First-principles data

## intermetallic Ba2Ag in P31m, No. 157, neutral Ba monovacancy (4-fold site), 27-atom cell
DFT-PBEsol results
mean density of states in a window of roughly ±0.4 eV centred on EF: 1.107 states/eV per atom